Within HSE06, interstitial Ta in GaAlSb2 (P-4m2) (an ordered alloy) (remark: a lower state may be missing; this method missed its lab check) is found to have a highest stable charge of 2 e and a lowest stable charge of 0.00 e.
Within DD-RSH-CAM, silicon at the selenium position (SiSe) in MgZn7Se8 (#216) (ordered-alloy host, Wyckoff position 16e, coordinated by 4 Zn atoms (mean bond length 2.47 Å)) (remark: a further charge may be stable) is found to have a highest stable charge of 4 e and a lowest stable charge of -2 e.
Within r2SCAN with HSE06 band edges, selenium at the nitrogen position (SeN) in wurtzite InN (#186) (remark: a further charge may be stable; this method missed its lab check) is found to have a highest stable charge of 1 e and a lowest stable charge of 0.00 e.
Gold at the lithium position (AuLi) in LiNbO3-type LiTaO3 was studied in DD-RSH-CAM (remark: a further charge may be stable), where its highest stable charge equals 4 e and its lowest stable charge equals 0.00 e.